Calculated properties

crystal  system  method  remark  N_contacts/A for N(film)–W(electrode) [per nm²]  minimum distance between N in the film and W in the electrode [angstrom]  average N(film)–W(electrode) contact distance [angstrom]  N_contacts/A for Al(film)–W(electrode) [per nm²]  minimum distance between Al in the film and W in the electrode [angstrom]  average Al(film)–W(electrode) contact distance [angstrom]
wurtzite-phase Al0.67Sc0.33N (0001) layer between two grounded W-terminated WN (0001) contacts  8 cation planes thick, ordered alloy with zigzag chains of the rarer cation, NiAs-type WN strained to fit the film, abrupt single-domain model, at the interface that the polarization points away from  r²SCAN+rVV10  not checked against measurements  25.3  2.26  2.33  14.5  2.64  2.86
parallel-plate capacitor of wurtzite-type Al0.67Sc0.33N(0001) with both W(110) plates grounded  8 cation planes thick, ordered alloy with zigzag chains of the rarer cation, bcc W strained to fit the film, abrupt single-domain model, at the interface that the polarization points away from  r²SCAN+rVV10  not checked against measurements  18.1  2.06  2.31  18.1  2.68  3.05